Computed values

formula  symmetry  case  functional  remark  result
Y$_{2}$(CN$_{2}$)$_{3}$  C2/m  interstitial H (H$_{i}$)  r²SCAN with HSE06 band edges  -  ε(-1/+1) − E$_{v}$ 2.31 eV; E$_{c}$ − ε(-1/+1) 1.26 eV
zircon-type HfSiO$_{4}$  -  Ti on the Hf site adjacent to B on the Si site (TiHf–BSi)  r2SCAN meta-GGA  the host may rearrange around B_Si–Ti_Hf(+1); the host may rearrange around B_Si–Ti_Hf(+2)  ε(+1/+2) − E$_{v}$ -0.37 eV
orthorhombic CaF$_{2}$  -  Y on the Ca site (YCa)  r²SCAN with HSE06 band edges  -  ε(0/+1) − E$_{v}$ 9.17 eV; E$_{c}$ − ε(0/+1) 0.85 eV; ε(-1/0) − E$_{v}$ 9.44 eV; E$_{c}$ − ε(-1/0) 0.58 eV; ε(-2/-1) − E$_{v}$ 9.83 eV; E$_{c}$ − ε(-2/-1) 0.19 eV
MgZn2O3  Imm2  Li on Zn's site  r²SCAN with HSE06 band edges  further charges may be stable  ε(-1/0) − E$_{v}$ 0.93 eV; E$_{c}$ − ε(-1/0) 2.27 eV